| formula | space group | system | theory | heat of formation [eV per atom] |
|---|---|---|---|---|
| orthorhombic TiTaSi4 | F222, no. 22 | - | r²SCAN | -0.49 |
| Fe2Ga | Pnma | - | r²SCAN | -0.10 |
| YReB4 | Pbam | - | r²SCAN | -0.64 |
| rhombohedral KZr3C2S2 | R-3m, no. 166 | - | r²SCAN | -1.40 |
| trigonal Ho2ScHfRe6Os2 | P3m1, no. 156 | - | r²SCAN | -0.38 |
| HgCd3Nb4O14 | C2 | - | r²SCAN | -2.27 |
| CaBi2Mn3O11 | Pn-3 | - | SCAN | -1.83 |
| tetragonal NbSiSb | P4/nmm, no. 129 | - | r²SCAN | -0.46 |
| Pt8Pb | P-3m1 | no spin | r²SCAN | -0.02 |
| triclinic CuMg8Hg2MoTe12 | P1, no. 1 | - | r²SCAN+rVV10 | -0.62 |
| Sn7Ge24MoTe32 | R3m | - | r²SCAN+rVV10 | -0.06 |
| orthorhombic TaNbO5 | Pmc21, no. 26 | - | r²SCAN+rVV10 | -3.00 |